According to PBEsol+SOC, Cu1 Ni3 [No. 69] has a calculated band gap of 0.0 eV.
At the HSE06 level, Cd4 S2 Se1 Te1 [No. 160] (uniaxially strained by -0.75% along [1-100]) shows a calculated band gap of 0.7 eV.
At the BEEF-vdW level, As4 Ga2 In5 Sb3 [No. 160] (uniaxially strained by -3.6% along [0001]) shows a calculated band gap of 0.0 eV.
According to HISS, In2Ga2AlAs5 [Imm2] has a calculated band gap of 1.4 eV.
According to WC, Cr4 Ru1 [No. 87] (+2% (001) biaxial strain, out-of-plane dimension fixed) has a calculated band gap of 0.0 eV.
According to DD-r2SCANH, NaCl-type barium monoxide has a calculated band gap of 4.2 eV. Measurements on it find a band gap of 4.2 eV (single crystal).
At the HISS level, Ag1 Al2 Au2 Mg1 [No. 164] shows a calculated band gap of 0.0 eV.
According to PBEsol, LiMgH3 [R3c] has a calculated band gap of 3.9 eV.
At the LDA (VWN) level, Li2 Sr2 Te5 Th1 [No. 12] shows a calculated band gap of 0.8 eV.
At the HSE03+SOC level, Cu1 Hf1 [No. 51] (in the HfPd lattice) shows a calculated band gap of 0.0 eV.
According to HSE06, dilead trioxide [No. 14] (at 8 GPa) has a calculated band gap of 2.0 eV.
At the LDA+U level, Mg2 S1 Se4 Zn3 [No. 160] (under biaxial strain of -0.8% in the (10-10) plane) shows a calculated band gap of 1.6 eV.
At the HLE16 level, Cd1 Li1 Nb1 Pt1 [No. 216] (in the LiNbPtZn lattice) shows a calculated band gap of 0.2 eV.
At the MS-PBEl level, As1 La1 Ni1 [No. 109] (in the LaPtAs lattice) shows a calculated band gap of 0.0 eV.
At the GLLB-SC level, Cd1 S3 Zn2 [No. 186] shows a calculated band gap of 2.8 eV.
At the HSE06 level, Hf4 Rh1 Zn1 [No. 123] shows a calculated band gap of 0.0 eV.
At the HSEsol level, Sn7Se2Te5 [C2/m] (+3% shear strain between [100] and [010]) shows a calculated band gap of 0.0 eV.
According to HSEsol+SOC, Pb2 Y1 [No. 63] (under biaxial strain of +1.5% in the (100) plane) has a calculated band gap of 0.0 eV.
At the r²SCAN level, C1 Ge4 Sn3 [No. 156] (uniaxially strained by +2% along [0001]) shows a calculated band gap of 0.0 eV.
According to B3PW91, Br6 Cs1 Li1 Rb1 Rh1 [No. 156] (under biaxial strain of +3% in the (11-20) plane) has a calculated band gap of 3.3 eV.
According to evGW0@r2SCAN, Mg2 Pb2 S3 Se1 [No. 25] has a calculated band gap of 1.7 eV.
According to GW (G0W0@r2SCAN), zircon-type yttrium orthoarsenate has a calculated band gap of 6.9 eV.
According to rSCAN, Sn2Bi2Te5 [P-3m1] has a calculated band gap of 0.6 eV.
According to r2SCAN0, La5 O9 Y1 [No. 157] has a calculated band gap of 6.4 eV.